First-principles data

Task: estimate the GGA-PBEsol result for Co₄Pd intermetallic in R-3m, rhombohedral.
Answer: DOS near E_F (about ±0.2 eV) 0.951 states/eV per atom, spin polarization near E_F -65.34 % and largest on-site spin moment 1.777 μ_B

Task: estimate the HSE06 result for Ru at the Nb position in niobium vanadium oxide (NbVO₅) in Pnma, orthorhombic (1/4 substitution).
Answer: calculated largest E_g near the Fermi energy 1.721 eV, calculated electronic gap between occupied and empty levels 1.721 eV, net spin magnetization integrated over the cell 3 μ_B and largest on-site spin moment 1.675 μ_B

Q: What does r2SCAN+SOC give for HgZn₂S₂Se in P3m1, trigonal?
A: The reciprocal of the direction-averaged inverse hole effective mass is 0.272 m₀.

Q: What does mBEEF give for the (10-10) surface of niobium palladium silicide (NbPdSi) in P-62m, hexagonal (9.2 Å thick)?
A: The DOS near E_F (about ±0.2 eV) is 0.549 states/eV per atom.

Task: estimate the r2SCAN+SOC result for RuIrPd intermetallic in P3m1, trigonal.
Answer: DOS near E_F (about ±0.2 eV) 1.018 states/eV per atom

Task: estimate the r²SCAN result for a neutral Ge antisite on the Si site (next to 4 Sn) in Sn₂Ge₅Si₅ in P-4m2, tetragonal (48-site supercell, all Δμ = 0 relative to the elemental phases).
Answer: formation enthalpy -0.15 eV

Task: estimate the HSE06+D3 result for a nanosheet of AgGaP₂Se₆ in P-31c, trigonal (layer number N = 1).
Answer: nearest-neighbor distance averaged over all atoms 2.303 Å, thickness between the outermost atoms 3.427 Å and unit-cell edge length a 6.377 Å

Task: estimate the WC result for Sr₃SSe₂ in Immm, orthorhombic.
Answer: ΔH_f -2.27 eV/atom

Task: estimate the r²SCAN result for the (100) surface of RuIr₄ intermetallic in I4/m, tetragonal (6.0 Å thick).
Answer: DOS near E_F (about ±0.2 eV) 1.354 states/eV per atom

Q: What does GGA-PBEsol give for the (110) surface of MgHfNiZn intermetallic in F-43m, cubic (6.7 Å thick)?
A: The surface energy is 1.67 J m⁻².

Q: What does r2SCAN+SOC give for the (10-10) surface of LaPd₂Ga intermetallic in P6₃/mmc, hexagonal (11.4 Å thick)?
A: The DOS near E_F (about ±0.2 eV) is 0.550 states/eV per atom.

Task: estimate the HSE06 result for the (100) surface of zinc diarsenide in P4₃2₁2, tetragonal (8.0 Å thick).
Answer: nearest-neighbor distance averaged over all atoms 2.395 Å, film thickness measured between the outermost atomic centers 7.448 Å and minimum interatomic distance 2.261 Å

Task: estimate the GGA-PBEsol result for IrBiSe in P21/c.
Answer: ΔH_f -0.23 eV/atom

Q: What does GGA-PBEsol give for the (010) surface of gold aluminum sulfide (AuAlS₂) in P2/c, monoclinic (3.5 Å thick)?
A: The calculated lowest direct band-gap energy E_dir is 1.803 eV.

Task: estimate the HSE06 result for a neutral Zr vacancy in a sheet of zirconium titanium sulfide (Zr₂TiS₆) (cell size N_atoms = 27).
Answer: calculated largest E_g near the Fermi energy 1.858 eV and calculated electronic gap between occupied and empty levels 1.858 eV

Q: What does GGA-PBEsol give for Hf at the Sc position (next to 4 Au and 4 Cu) in Sc₃Au₂Cu intermetallic in P-3m1, trigonal (doped with 5.56% hafnium)?
A: The DOS near E_F (about ±0.4 eV) is 0.845 states/eV per atom.

Q: What does PBEsol+DMFT give for the (001) surface of CaCo₄In₆ intermetallic in I-42m, tetragonal (9.5 Å thick)?
A: The largest long-lived d-shell local moment in the paramagnetic state is 0.780 μ_B, the highest instantaneous on-site magnetic moment of the d electrons is 1.548 μ_B and the effective mass enhancement is 2.051.

Task: estimate the GGA-PBEsol result for a neutral Se interstitial in Sn5Se4 in P21/c (36-atom cell, Sn-rich).
Answer: formation enthalpy 1.32 eV

Task: estimate the optB86b-vdW result for Ga at the Cd position (site 3 of 6) in Cd₃SSe₂ in P3m1, trigonal (1/18 substitution) (remark: doubtful: it includes the strain energy of another functional's geometry).
Answer: substitution energy 0.57 eV

Q: What does HSE06 give for bismuth(III) sulfide in P-1, triclinic?
A: The calculated largest E_g near the Fermi energy is 1.216 eV and the calculated electronic gap between occupied and empty levels is 1.216 eV.
Experiment gives Bi2S3 (orthorhombic, Pnma) a band gap of 1.3 eV.

Task: estimate the PBEsol+DMFT result for the (11-20) surface of CoPd₃ intermetallic in R-3m, rhombohedral (5.4 Å thick).
Answer: largest long-lived d-shell local moment in the paramagnetic state 1.903 μ_B and highest instantaneous on-site magnetic moment of the d electrons 2.043 μ_B

Q: What does GGA-PBEsol give for the (110) surface of W₃GeSi₅ in I4mm, tetragonal (6.8 Å thick)?
A: The DOS near E_F (about ±0.2 eV) is 0.667 states/eV per atom.

Q: What does MS1 give for Y substituting for Sr in BaSr2Ca3 in P4/mmm (1 in 8)?
A: The DOS near E_F (about ±0.4 eV) is 1.426 states/eV per atom.

Task: estimate the GGA-PBEsol result for neutral interstitial La in strontium lanthanum niobium nitride (Sr₂LaNbN₄) in Pmn2₁, orthorhombic (cell size N_atoms = 32).
Answer: net spin magnetization integrated over the cell 0.927 μ_B and largest on-site spin moment 0.027 μ_B